Computed values

We ran Stillinger-Weber (force field) on Cd5S2SeTe2 in R3m and found that its lowest optical phonon at the zone centre (negative if imaginary) is 37.37 cm⁻¹.
When TaSiC2 in No. 186 is calculated with DFT-PBE, the lowest optical phonon at the zone centre (negative if imaginary) is 58.97 cm⁻¹.